Computed values

Ni segregant at the Ta-terminated Ir(111)/WC-type TaN(0001) coincidence interface (1 solute per 1.02 nm², 16:13 surface unit cell match, twist angle 13.9°, TaN strain 2.7% and 2.7%) was studied in r²SCAN (remark: this method missed its lab check; an idealized interface, with no sites tried inside the TaN; the host has moments that may be an artifact; the conductor would break within itself first), where its change in ideal work of separation per segregant atom, Rice-Wang thermodynamic model, segregant on the TaN fracture surface (negative if embrittling) equals -0.18 eV and its change in Griffith work of interfacial separation due to the solute, per unit area, solute on the TaN free surface after cleavage equals -0.03 J/m².

nitrogen on the oxygen site near the Al2O3/Al0.25Ga0.75N(0001) interface (2.9 Å into the amorphous Al2O3 from interface 2, the N face, (000-1), of Al0.25Ga0.75N against Al2O3, at a site bonded to 3 Al, Fermi level at the VBM of Al0.25Ga0.75N, against N2 molecules and O2 molecules) was studied in HSE06 (remark: one site in one model; not checked against measurements), where its formation energy (q = 0) equals 5.66 eV and its formation energy (q = -1) equals 7.56 eV.

the reaction AlH3(N(CH3)3)* → AlH3* + N(CH3)3* on Al-terminated γ-TiAl(110) precovered with 8.8 Cl per nm² (simulation cell of 1.37 nm² in the surface plane) was studied in r²SCAN+rVV10//rev-vdW-DF2 (remark: the same calculation in rev-vdW-DF2 missed its lab check on clean surfaces' barriers; the surface itself rearranges; the layer rearranges into a lower form than its reference; an adsorbed state may be short-lived; it may split as it lands; the layer has a lower arrangement that the search missed; counts from the reactant's rearranged layer; the search may have missed a lower arrangement of the layer; may include a further rebuilding of the surface; the layer is metastable; only an estimate, as no saddle converged; the slab's lower magnetic state isn't used), where its energy barrier for the surface reaction from the adsorbed initial state equals 1.16 eV.

the aqueous cleavage of the Si-N bond of Si(NH2)(OH)2-N(SiH3)2 (a cluster model of silicon nitride) by F⁻ with NH4⁺ (3 further explicit waters, etchant at 1 mol/L, its parts already together, associative path) was studied in LC-ωPBE-D3(BJ)/SMD//B3LYP-D4 (remark: this method missed its lab check), where its relative Gibbs energy of the pre-reactive complex (25 °C, separated reactants as zero) equals 22.9 kJ mol⁻¹, its relative Gibbs energy of TS1 (Si-F bond forming and H transfer, 25 °C, separated reactants taken as zero) equals 49.2 kJ mol⁻¹, its free energy of intermediate 1 (adduct) at 25 °C with respect to the separated reactants equals 3.4 kJ mol⁻¹, its free energy of the Si–O bond-forming/H-transfer transition state TS2 at 25 °C relative to the reactants at infinite separation equals 47.9 kJ mol⁻¹, its G(INT2, adduct) − G(separated reactants) at 25 °C equals 18.8 kJ mol⁻¹ and its G(TS3, H transfer) − G(isolated reactants) at 25 °C equals 32.9 kJ mol⁻¹.

the reaction CH2C(CH2)N* → CH2CN* + CH2* on Ni/Si-terminated NiSi(111) precovered with 2.6 Ni per nm² (1.16 nm² cell) was studied in optB88-vdW//rev-vdW-DF2 (remark: not checked against measurements), where its ΔE_rxn (species adsorbed separately) equals 0.22 eV.

Within LAK on r²SCAN geometries, AlAs (F-43m) with Cd on 3.12% of the Al sites (6.8×10²⁰ cm⁻³) (periodic array of neutral dopants, at the undoped r2SCAN lattice, no spin-orbit coupling) (remark: the same calculation in HSE06 missed its lab check) is found to have a calculated bandgap shift upon doping, measured between the host-like band edges of -0.111 eV.

A Fe-on-Si substitution (Fe_Si) in ZrSi2 in Cmcm, orthorhombic (most favorable crystallographically distinct site) was studied in r²SCAN (remark: not checked against measurements), where its Fe impurity formation energy, referenced to bulk Fe and bulk Si equals 0.90 eV.

Within r²SCAN+rVV10//rev-vdW-DF2, gaseous Hg2I4 in the saturated vapor over solid HgI2 (layered structure, space group P42/nmc, 2 formula units per primitive cell) (remark: the same calculation in rev-vdW-DF2 missed its lab check on differences between like compounds; melting and decomposition are ignored; the volume may be wrong, to judge by measurements) is found to have a mole fraction at T(P_vap = 1 Torr) of 9.3e-05.

Within DD-RSH-CAM, Fe on Mg's site in MgZnSe2 in P-4m2 (an ordered alloy) (remark: this method missed its lab check on levels) is found to have a zero-phonon energy for electron capture at a centre of charge +1 of 2.80 eV, a reorganisation energy λ for electron capture by a centre of charge +1 of 0.35 eV, a ⟨ħω⟩ (e⁻ capture, initial q = +1) of 28 meV, a lower-bound estimate of the Huang–Rhys parameter S for electron trapping in charge state +1 of 12.6, a classical ΔEb for nonradiative electron capture at charge +1 of 4.27 eV and a luminescence peak if a centre of charge +1 captures an electron radiatively of 2.45 eV.

Within LAK on r²SCAN geometries, a Zn atom (bonded to 4 O; 3.93 Å from the defect) at an O vacancy holding one H (charge -1; as H on metal; the missing O was bonded to 2 In and 1 Ga; nearest metals Ga at 1.6 Å, In at 1.7 Å, In at 2.4 Å, Zn at 3.3 Å and Zn at 3.7 Å) in amorphous In-Ga-Zn oxide (In:Ga:Zn = 5:1:6) (remark: such values missed their lab check; a learned potential made the glass; it may ionize in a larger cell; metals trap two of the electrons, and in HSE06 such forms are almost never as stable as charge +1) is found to have an electric quadrupole interaction constant C_Q(⁶⁷Zn) of 26.2 MHz.

Within r²SCAN+rVV10, a bilayer of α-In2Se3-type Al2Se3 (fourfold side down) on α-In2Se3-type Al2Se3 (fourfold side up) in AcBbA BaAcB stacking (stacking listed bottom to top, anions in uppercase) (remark: not checked against measurements) is found to have a valence band maximum at 0.24 of the way from Γ to M relative to the upper vacuum level of -6.855 eV, a fraction of the VBM probability density in layer 1 from the bottom of 50 %, a fraction of the VBM probability density in layer 2 from the bottom of 50 %, a vacuum-aligned CBM at M (top-side vacuum reference) of -4.980 eV, a proportion of the conduction-band-edge state localised in layer 1 from the bottom of 50 % and a proportion of the conduction-band-edge state localised in layer 2 from the bottom of 50 %.

The band of the Hf-O stretch of OH bonded to Hf (mixed with the torsion of OH bonded to Hf; 3 modes per cell) at the reacting site before the step O-H* + HfI4 → O-HfI3* + HI on hydroxylated monoclinic HfO2(-111), with 2.3 terminal OH and 2.3 bridging OH per nm² (1.3 nm² cell) was studied in r²SCAN+rVV10 (remark: less sure, as it couples to atoms that were held), where its proportion of the band due to the named motion equals 70 %.

Within transition-state theory with Eckart tunneling on ωB97M-V//ωB97X-D3(BJ), the vapor-phase conversion of NbBr5 and SiH2Cl2 into NbHBr4 and SiHBrCl2 by exchange of ligands (remark: not checked against measurements) is found to have a log10 of the fraction of collisions leading to reaction at 100 °C (high-pressure limit) of -14.7, a log10 of the fraction of collisions leading to reaction at 200 °C (high-pressure limit) of -12.9, a log10 of the fraction of collisions leading to reaction at 300 °C (high-pressure limit) of -11.7 and a log10 of the fraction of collisions leading to reaction at 400 °C (high-pressure limit) of -10.8.

Within r²SCAN+rVV10, a lone rhenium adatom on the α-cristobalite SiO2(101) surface with 4.9 F atoms per square nanometre (adsorbed without reacting with the surface) (remark: this method missed its lab check; rests on an intact structure that is metastable against reacting with the surface) is found to have a −E_ads, relative to the free atom (positive for stable adsorption) of 0.18 eV.

Within r²SCAN, a Mo-on-Pt substitution (Mo_Pt) in Al2Pt in Fm-3m, cubic (remark: not checked against measurements) is found to have a Mo impurity formation energy, referenced to bulk Mo and bulk Pt of 4.73 eV.

Within LC-ωPBE-D3(BJ)/SMD//B3LYP-D4, the aqueous cleavage of the Si-N bond of Si(OH)3-NHSiH3 (a cluster model of silicon nitride) by acid hydrolysis with H3O⁺ (no further explicit waters, etchant at 1 mol/L, associative path) (remark: this method missed its lab check; no saddle was found, so a constrained structure stands in for it; with so few waters the separated reactants lie too high, so the etchant seems too reactive) is found to have a first transition-state free energy referenced to the reactants at infinite separation (silicon–oxygen bond formation, 25 °C) of -26.5 kJ mol⁻¹.

Within HSE06, S on Si's site next to interstitial Ni in diamond cubic Si in Fd-3m (in its lowest form at each charge) is found to have a CTL (+1/0) referenced to the valence band edge, cell volume changed hydrostatically by -1.5% of 0.478 eV, a CTL (+1/0) referenced to the valence band edge, cell volume changed hydrostatically by +1.5% of 0.550 eV, a (+1/0) transition level above the valence band maximum under -2% biaxial (001) in-plane strain, for the lowest-energy orientation of 0.335 eV, a (+1/0) transition level above the valence band maximum under +2% biaxial (001) in-plane strain, for the lowest-energy orientation of 0.274 eV, a thermodynamic transition level (+1/0) relative to the valence band maximum, uniaxial stress along [110] giving -1% strain, energetically preferred orientation of 0.416 eV and a thermodynamic transition level (+1/0) relative to the valence band maximum, uniaxial stress along [110] giving +1% strain, energetically preferred orientation of 0.411 eV.

Within HSE06, a K-on-B substitution (K_B) in Al7BN8 in Cm, monoclinic (ordered compound, μi set to the pure elements) (remark: not converged with the cell's size; not checked against measurements) is found to have a formation energy ΔEf with the Fermi level at the center of the bandgap of 3.32 eV, a preferred defect charge q with the electron chemical potential at mid-gap of -2 e and a formation energy (charge -2, Fermi level at VBM) of 8.37 eV.

Within HSE06 on r²SCAN geometries, GaN (P63mc) with Ti on 2.78% of the Ga sites (1.2×10²¹ cm⁻³) (periodic array of neutral dopants, at the undoped r2SCAN lattice, site symmetry m, no spin-orbit coupling) (remark: not checked against measurements; another form is close in energy, and other methods may prefer it) is found to have a proportion of the CBM wavefunction residing on Ti of 0.3 % and a minority-spin CBM minus majority-spin CBM of 0.007 eV.

The Ga knock-on in GaP in F-43m, cubic (primary knock-on atom with 4 bonds to P, initial kinetic energy 11.9 eV, directed along [0.34 0.92 -1], 49° from head-on with a bonded neighbor, aimed 1.0 Å wide of the Ga atom 3.7 Å ahead, one 144-atom simulation at 0 K) was studied in r²SCAN (remark: not checked against measurements), where its stored energy E_stored of the displacement damage after structural relaxation equals 6.43 eV.

Within LAK on r²SCAN geometries, an O atom (bonded to 2 In and 1 Ga; 3.24 Å from the defect) at an O vacancy (charge +2; the missing O was bonded to 2 In and 1 Zn; nearest metals Zn at 1.9 Å, In at 2.2 Å, In at 2.3 Å, In at 3.2 Å and In at 3.5 Å) in amorphous In-Ga-Zn oxide (In:Ga:Zn = 10:1:1) (remark: such values missed their lab check; a learned potential made the glass) is found to have an electric quadrupole coupling constant C_Q of the O-17 nucleus of 4.54 MHz.

an isolated Bi adatom on fully H-terminated diamond(111), one H per top C atom was studied in transition-state theory on rev-vdW-DF2 (remark: the same calculation in r2SCAN+rVV10 missed its lab check on barriers; a barrier under about 0.01 eV isn't resolved; the prefactor is assumed, and may be tenfold off; only a scale, as the barrier is under 3 kT), where its surface-diffusion hop rate per path, lowest-barrier direction, 25 °C equals 6.2e+12 s⁻¹, its surface-diffusion hop rate per path, lowest-barrier direction, 100 °C equals 7.8e+12 s⁻¹, its surface-diffusion hop rate per path, lowest-barrier direction, 250 °C equals 1.1e+13 s⁻¹ and its surface-diffusion hop rate per path, lowest-barrier direction, 400 °C equals 1.4e+13 s⁻¹.

An O atom (of a hydroxyl; neighbours Zn at 2.01 Å (which has 4 O), Zn at 2.05 Å (4 O), Zn at 2.16 Å (4 O); H at 1.002 Å; 1.0 Å from the defect) at interstitial H (charge +1; as a hydroxyl; nearest metals Zn at 2.3 Å, Zn at 2.3 Å, Zn at 2.4 Å, Zn at 2.6 Å and Zn at 2.9 Å) in amorphous Ga-Zn oxide (Ga:Zn = 1:5) was studied in HSE06 ΔSCF on r²SCAN geometries (remark: a learned potential made the glass; without the cell's charged background, about 0.2 eV higher per unit of positive charge), where its O 1s core-level shift (CLS) from the mean O binding energy in the pristine film equals 1.45 eV.

Within HSE06, a Cl–Li defect pair (Cl_O–Li_Ga) in monoclinic Ga2O3 (charge +1, spin 1, on the Ga site with 4 O at a mean 1.84 Å and the O site with 3 Ga at a mean 1.91 Å, about Cs symmetry, nucleus: Ga with 4 O at 1.83 to 1.86 Å, 3.19 Å from the atom with the most spin, mean of 2 alike) (remark: the isotropic part lacks core polarization) is found to have a smallest-magnitude principal value of the ⁶⁹Ga hyperfine tensor of -9.94 MHz, a gallium-69 hyperfine parameter along the principal axis of second-strongest coupling of -10.8 MHz and a gallium-69 hyperfine parameter along the principal axis of strongest coupling of -10.9 MHz.